Calculated properties

At the r²SCAN level, MoSi2 (P6222) (C40 structure, in shear on (11-21) along [1-100], other stresses relaxed) (remark: treated as a metal, though r2SCAN gives it a small gap) shows a true shear stress (at 21% shear strain) of 24.4 GPa, a true shear stress (at 22.8% shear strain) of 23.9 GPa and a true shear stress (at 24.5% shear strain) of 22.8 GPa. At the RPBE level, platinum dialuminide (Fm-3m) (fluorite structure, (001)[110] shear, other stress components relaxed) (remark: past the first instability in r2SCAN) shows a true shear stress (at 31.5% shear strain) of 9.13 GPa, a true shear stress (at 35% shear strain) of 10.4 GPa and a true shear stress (at 35.9% shear strain) of 10.6 GPa.